First-principles data

crystal	case	theory	shortest Rh-Rh bond distance [Å]	maximum Rh–Rh bond length [Å]	Rh–N bond length to the adsorbate [Å]
bare Rh(111)	surface Rh atom (bonded to 9 Rh, and to N of the adsorbate; 0.1 Å above the adsorbate-free surface's top heavy atom) beside intact adsorbed NH3, coverage 1.01 per nm²	r²SCAN+rVV10	2.70	2.72	2.13